Calculated properties

formula, symmetry, system, functional, remark, result
molybdenum, "Im-3m, No. 229", "freestanding 0.16 nm (100) film, 1 atomic layer", r2SCAN meta-GGA, "this method missed its lab check on elements' work functions; the relaxation wasn't fully converged; magnetic here, unlike the bulk, perhaps spuriously", workfunction ϕ 4.28 eV
CHC/Ru(10-11), -, 0.93 nm² cell, rev-vdW-DF2, -, work function of the adsorbate-covered surface at 4.3 per nm² 4.40 eV; Bader net charge per adsorbed species (mean) at 4.3/nm² -0.73 e; work function of the adsorbate-covered surface at 5.4 per nm² 4.32 eV; Bader net charge per adsorbed species (mean) at 5.4/nm² -0.68 e; work function of the adsorbate-covered surface at 6.5 per nm² 4.09 eV; Bader net charge per adsorbed species (mean) at 6.5/nm² -0.62 e
O adatom overlayer on Ir(111), -, 1.03 nm² cell, rev-vdW-DF2, -, work function of the adsorbate-covered surface at 13.6 per nm² 6.47 eV; Bader net charge per adsorbed species (mean) at 13.6/nm² -0.71 e
CH adlayer on Si-terminated C54-TiSi2(111), -, 1.36 nm² cell, rev-vdW-DF2, -, work function of the adsorbate-covered surface at 0.7 per nm² 4.61 eV; Bader net charge per adsorbed species (mean) at 0.7/nm² -1.78 e; work function of the adsorbate-covered surface at 2.2 per nm² 4.50 eV; Bader net charge per adsorbed species (mean) at 2.2/nm² -1.81 e; work function of the adsorbate-covered surface at 4.4 per nm² 4.36 eV; Bader net charge per adsorbed species (mean) at 4.4/nm² -1.82 e
atomic Cu adlayer on copper (111), -, 0.9 nm² cell, rev-vdW-DF2, lies above a mixture of thinner and denser layers in rev-vdW-DF2, work function of the adsorbate-covered surface at 20.0 per nm² 5.11 eV; Bader net charge per adsorbed species (mean) at 20.0/nm² -0.02 e